First-principles data

We ran rev-vdW-DF2 on subsurface interstitial N under the W(110) surface (the most weakly bound atom of an adsorbed layer of 10.5 N atoms/nm² (6 per cell), with the others left on the surface, most stable site 2.15 to 4.3 Å deep) and found that its smallest of the three nitrogen vibration frequencies in the rigid-lattice approximation is 417 cm^-1, its frequency ν of the second stiffest of the three localized N modes with the host held fixed is 433 cm^-1 and its vibrational wavenumber of N in the frozen host (highest of its three modes) is 846 cm^-1.